DFT results

r2SCAN+rVV10 gives a rearranged amorphous SiO2 surface with free OH at an adsorbed HCl coverage of 0.7 nm⁻² (surface unit cell of 1.45 nm²) (remark: a rebuilt layer, which a real surface needn't reach; one patch of a glass that a learned potential made) a highest occupied level of the slab's upper half (relative to vacuum) of -8.48 eV and a lowest unoccupied level of the slab's upper half (relative to vacuum) of -2.20 eV.